DFT results

Q: What does r2SCAN+rVV10 give for amorphous InGaZnO4 bearing 6.9 OH per nm², with adsorbed SiF4 (molecular adsorption, coverage 0.86 nm⁻²) (remark: one small patch, and a learned potential made the glass; the surface is metastable, as it has a lower form; a bond of the surface opens)?
A: The shortest F_ads–In_surf bond distance is 2.22 angstrom, the shortest Si_ads–O_surf bond distance is 1.64 angstrom and the maximum change in Si–F bond length upon adsorption is 0.264 angstrom.

Task: estimate the r2SCAN+rVV10 result for adsorbed F2 on clean InP(110) (coverage 0.68 per nm², reacted: split into F (on P) and F (on In), 1 F-F bond opened).
Answer: shortest F_ads–In_surf bond distance 1.98 angstrom and shortest F_ads–P_surf bond distance 1.62 angstrom